Simulation summary

Calculations on a Sn substitutional neighboring a C interstitial in Si (charge +1, spin 1/2, about Cs symmetry, nucleus: Si with 4 Si at 2.33 to 2.36 Å, 3.39 Å from the atom with the most spin, mean of 2 alike) with PBEsol on HSE06 geometries (remark: sensitive to the k-mesh; the isotropic part lacks core polarization) yield a ²⁹Si a_iso of -11.1 MHz and an anisotropic HF interaction constant b for ²⁹Si (defined by A∥ = a + 2b) of -3.63 MHz. Calculations on a C self-interstitial in 3C-SiC (3C polytype, charge 0, spin 1, about D2d symmetry, nucleus: Si with 4 C at 1.87 to 1.89 Å, 7.33 Å from the atom with the most spin, mean of 8 alike) with HSE06 (remark: the isotropic part lacks core polarization) yield a ²⁹Si a_iso of -3.52 MHz and an anisotropic HF interaction constant b for ²⁹Si (defined by A∥ = a + 2b) of -0.07 MHz. Calculations on Ti on Si's site next to a vacancy of N in β-Si3N4 [P63/m] (charge -2, spin 1/2, on the N site with 3 Si at a mean 1.74 Å, about Cs symmetry, nucleus: Si with 4 N at 1.67 to 1.75 Å, 3.02 Å from the atom with the most spin) with PBEsol on HSE06 geometries (remark: the isotropic part lacks core polarization) yield a ²⁹Si a_iso of -14.6 MHz and an anisotropic HF interaction constant b for ²⁹Si (defined by A∥ = a + 2b) of -1.70 MHz.